Mg-substituted ZnO in the layered hexagonal phase, kept flat, with Mg at 16.7% cation-site occupancy, on a wurtzite-phase (0001) template at -3% epitaxial strain, single quasirandom Zn40Mg8O48 supercell
functional: r2SCAN+rVV10
effective coordination number of Zn: 3.3
mean bond length of Zn: 1.879 Å
effective coordination number of Mg: 4.1
mean bond length of Mg: 1.941 Å
effective coordination number of O: 3.3
mean bond length of O: 1.886 Å

wurtzite ZnO alloyed with Be at 8.33% of the cation sites, (0001) layer biaxially strained by -3%, one Zn44Be4O48 quasirandom cell, no configurational averaging
functional: r2SCAN+rVV10
effective coordination number of Zn: 4.0
mean bond length of Zn: 1.946 Å
effective coordination number of Be: 4.0
mean bond length of Be: 1.667 Å
effective coordination number of O: 3.8
mean bond length of O: 1.902 Å